DFT results

* ReMoTiS$_{6}$ in #156, at the lattice parameters of TiMoReSe$_{6}$: HISS (remark: doubtful) magnetic moment per atom 0.01 μB/atom
* CrMg$_{3}$O$_{6}$ in #146: PBEsol (remark: without LO-TO splitting) maximum zone-center phonon frequency (no LO-TO splitting) 749 cm-1
* Ti$_{6}$ZrC$_{2}$N$_{5}$ in #8, uniaxial strain ∥ [010]: -2%: SOGGA density of states N(E) averaged over approximately E$_{F}$ ± 0.4 eV 0.336 states/eV per atom
* SnRbCsI$_{6}$ in #131: PBEsol cell volume per atom 42.3 Å3/atom